DFT results

1. Ti₂CrRu (P4/mmm, No. 123): DFT-r2SCAN reflectance (λ = 450 nm) 57 %, reflectance (λ = 550 nm) 56 %, reflectance (λ = 633 nm) 54 %, reflectance (λ = 650 nm) 53 %
2. Mo2(PO4)3 (P-1): r2SCAN+U shifted to the HSE06 gap calculated optical absorption onset relative to Eg 0.00 eV, energy at which direct absorption first reaches 10 per micrometre 1.74 eV, absorption coefficient at 589 nm from direct transitions 1.7 per μm, ideal solar cell efficiency for a 0.5 μm thick absorber with direct absorption only 22.4 %
3. C₆H₆CuN₈O₄ (P2₁/c, No. 14): r2SCAN+rVV10 ∂Eg/∂p 5.9 meV/GPa, calculated volumetric deformation potential of the energy gap -0.12 eV, calculated derivative of the smallest direct gap with respect to ln V -0.13 eV, bulk modulus (K) 19.6 GPa
4. Y₇Al₂Te₂ (Imm2, No. 44): DFT-r2SCAN electric field gradient (EFG) Vzz at aluminum nuclei -1.59 ×10²¹ V/m², EFG asymmetry (Al) 0.27, absolute value of eQV_zz/h at the aluminum nucleus 5.64 MHz, max. NQR freq. (Al) 1.67 MHz